r2SCAN on r2SCAN+rVV10 geometries predicts that the adsorbed product of the step O-AlMe2* + O3 → O-AlMe(CH2-OOOH)* (earlier: AlMe3 monomer binds at O-H and loses Me as CH4) on (101) surface of α-cristobalite SiO2 with a single-silanol density of 4.9 nm⁻² (coverage = 0.61/nm2) (remark: the product may have lower forms) has a vacuum level (VL) shift due to the adsorbate, referenced to the adsorbate-free surface of 0.03 eV.